hybrid DFT (HSE06) gives ScInS3 [#36] a calculated monolayer bandgap E_g of 3.08 eV.

r2SCAN+rVV10 gives SrCa3Pt [Pmn21] a calculated monolayer bandgap E_g of 0.00 eV.

hybrid DFT (HSE06) predicts that uranyl metaborate [#15] has a calculated monolayer bandgap E_g of 4.97 eV.

r2SCAN+rVV10 predicts that LaYC [#12] has a calculated monolayer bandgap E_g of 0.00 eV.

hybrid DFT (HSE06) predicts that Y2CI2 [#164] has a calculated monolayer bandgap E_g of 1.22 eV.

hybrid DFT (HSE06) gives GeAs2Se4 [#166] a calculated monolayer bandgap E_g of 1.00 eV.

r2SCAN+rVV10 predicts that CrZr3Se8 [R-3m] has a calculated monolayer bandgap E_g of 0.00 eV.

hybrid DFT (HSE06) predicts that MgAl2Te4 [R-3m] has a calculated monolayer bandgap E_g of 1.58 eV.

hybrid DFT (HSE06) gives Sb2AsP [Cm] a calculated monolayer bandgap E_g of 1.02 eV.

hybrid DFT (HSE06) predicts that C9H8MnO6 [#4] has a calculated monolayer bandgap E_g of 3.88 eV.

hybrid DFT (HSE06) predicts that strontium astatide [#164] has a calculated monolayer bandgap E_g of 4.49 eV.

hybrid DFT (HSE06) gives C9H6EuN3O7 [P-1] a calculated monolayer bandgap E_g of 1.62 eV.

hybrid DFT (HSE06) predicts that TiSnO3 [#148] has a calculated monolayer bandgap E_g of 3.34 eV.

r2SCAN+rVV10 predicts that Ba2NiGe [#160] has a calculated monolayer bandgap E_g of 0.00 eV.

hybrid DFT (HSE06) predicts that LaPSe4 [#11] has a calculated monolayer bandgap E_g of 2.44 eV.

hybrid DFT (HSE06) predicts that Na2TcI8 [#12] has a calculated monolayer bandgap E_g of 1.93 eV.

hybrid DFT (HSE06) gives C12H13O9Rb [#2] a calculated monolayer bandgap E_g of 5.50 eV.

r2SCAN+rVV10 predicts that SrIn(BF4)F2 [P1] has a calculated monolayer bandgap E_g of 3.58 eV and a calculated minimum direct band gap of the monolayer of 3.63 eV.

hybrid DFT (HSE06) gives nickel disulfide [#14] a calculated monolayer bandgap E_g of 2.51 eV.

hybrid DFT (HSE06) predicts that GST-427 [#166] has a calculated monolayer bandgap E_g of 0.80 eV.

hybrid DFT (HSE06) gives C6H8KNO4 [C2/c] a calculated monolayer bandgap E_g of 4.15 eV.

r2SCAN+rVV10 gives SiSb [#12] a calculated monolayer bandgap E_g of 1.57 eV, a calculated minimum direct band gap of the monolayer of 1.72 eV and a calculated energy gap of an isolated layer including spin–orbit effects of 1.49 eV.

hybrid DFT (HSE06) predicts that HfTeSe4 [P2/m] has a calculated monolayer bandgap E_g of 1.50 eV.

hybrid DFT (HSE06) predicts that AuGaTe2 [#72] has a calculated monolayer bandgap E_g of 1.84 eV.